Computed values

Crystal; Symmetry; Case; Functional; Result
wurtzite GaN; -; chlorine interstitial; DD-RSH-CAM; "dNN(Cl–N) at q = +1 1.67 Å; dNN(Cl–Ga) at q = -1 2.11 Å"
h-BN; P63/mmc; interstitial Cl; hybrid DFT (HSE06); "dNN(Cl–N) at q = +1 2.04 Å; dNN(Cl–B) at q = 0 2.23 Å; dNN(Cl–B) at q = -1 1.87 Å"